Pd4Au3 (space group Immm) by r2SCAN => volume 16.0 A^3/atom